Calculated properties

At the r2SCAN+D3(BJ)-ATM level, CdZn2S3 (R3m) shows a calculated widest gap near the Fermi level of 2.063 eV and a calculated gap between filled and empty levels of 2.063 eV.